[r²SCAN+rVV10] wurtzite GaN with Ca on 6.25% of the cation sites and compensating vacancies on 2.08% of the N sites, fully relaxed Ga45Ca3N47 supercell, one special quasi-random structure: mean q_B(Ga) = 1.65 e, mean q_B(Ca) = 1.45 e, mean q_B(N) = -1.67 e
[r²SCAN+rVV10] vacancy-compensated Ga-doped ZrO2 in the antipolar Pbca structure, 6.25% Ga on cation sites, 1.56% V_O on O sites, fully relaxed Zr30Ga2O63 supercell, one special quasi-random structure: mean q_B(Ga) = 2.00 e, mean q_B(Zr) = 2.69 e, mean q_B(O) = -1.34 e
[r²SCAN+rVV10] wurtzite GaN with Hf on 6.25% of the cation sites and compensating vacancies on 2.08% of the cation sites, stress-free, one quasi-random Ga44Hf3N48 cell: mean q_B(Ga) = 1.66 e, mean q_B(Hf) = 2.36 e, mean q_B(N) = -1.67 e
[r²SCAN+rVV10] h-BN-like GaN with 20.8% Sc substitution on the cation sublattice, layers constrained to be planar, fully relaxed Ga38Sc10N48 supercell, one special quasi-random structure: mean q_B(Ga) = 1.69 e, mean q_B(Sc) = 1.90 e, mean q_B(N) = -1.73 e